- AsInPt5 (space group P4/mmm): r²SCAN with spin-orbit coupling E_inv (r2SCAN, negative for inverted bands) -2.48 eV